Calculated properties

Formula & Space group & Case & Theory & Remark & Result \\
\hline
wurtzite Al0.75Sc0.25N with Si on 2.08% of the cation sites and C on 2.08% of the anion sites & - & stress-free, one quasi-random Al35Sc12SiCN47 cell & PBEsol & the same calculation in r2SCAN+rVV10 missed its lab check & high-frequency dielectric constant perpendicular to the c axis 5.26; high-frequency dielectric constant parallel to the c axis 5.57 \\
tetragonal Al$_{2}$Cu & #140 & Mo impurity, element-rich limits at μ$_{i}$ = μ$_{i}$(pure element) or where a vacancy formation energy reaches zero, other compounds neglected & RPBE on r2SCAN geometries & the same calculation in r2SCAN missed its lab check & Q (V_Al mechanism, equilibrium, Cu-rich, from the most stable site) 1.87 eV; equilibrium activation energy for diffusion by the Al vacancy mechanism, relative to its most stable site (Al-rich limit) 2.29 eV \\
low-density amorphous InGaZnO$_{4}$ (5.24 g/cm³) & - & O vacancy holding one H (charge 0; as H on metal; the missing O was bonded to 1 In, 1 Ga and 1 Zn; nearest metals Ga at 1.7 Å, Zn at 1.9 Å, Zn at 2.9 Å, In at 3.1 Å and In at 3.6 Å) & r2SCAN & not checked against measurements; a learned potential made the glass; it may ionize in a larger cell & overall ESR hyperfine broadening from In, Ga and H nuclei (standard deviation σ) 448.7 mT; second-moment width √M$_{2}$ of the full In, Ga and H ESR hyperfine envelope omitting the nucleus with the largest share of M$_{2}$ 54.0 mT; PR_spin (fraction of cell, ≈170 atoms) 0.048 \\
polar dissociation of an isolated BH$_{2}$(CF$_{3}$) molecule to BH(CF$_{3}$)⁺ and H⁻ by electron impact & - & - & r2SCAN-D4//ωB97X-D3(BJ) & not checked against measurements & 0 K thermochemical threshold energy 12.70 eV \\
wurtzite GaN & #186 & Mo-for-Ga substitution (MoGa), growth conditions chosen to minimise the dopant's formation energy, chemical potentials of -0.16 eV (Mo) and -0.27 eV (Ga) referenced to the elements & r2SCAN with HSE06 band edges & an unsure finite-size correction; not checked against measurements & formation energy in the +3 charge state with the Fermi level at the valence band maximum -2.29 eV \\
SiH$_{3}$ adsorbed on Ru(0001)-(2×2)-O with 0.25 ML O in hcp hollows & - & coverage 0.99 × 10¹⁴ cm⁻², molecular state & rev-vdW-DF2 & at best metastable, as a reacted form is lower in r2SCAN+rVV10 & shortest Si(adsorbate)-Ru(surface) bond length 2.46 Å \\
gas-phase dissociation Al(OiPr)2 → Al(OiPr) + OiPr & - & - & r2SCAN-D4//ωB97X-D3(BJ) & not checked against measurements & bond dissociation energy D_0 2.89 eV \\
the aqueous equilibrium [Pb(NO3)(H2O)4]⁺ + NO3⁻ ⇌ [Pb(NO3)2(H2O)2] + 2 H2O & - & ligand, in any protonation state: nitrate & PBE0-D3(BJ)/SMD//B3LYP-D4 with 12 explicit outer waters & the same calculation in ωB97M-V/SMD missed its lab check; the method's mean absolute error on like measurements is 2.2 log units & log stability constant (log₁₀ K) at 25 °C 3.4 \\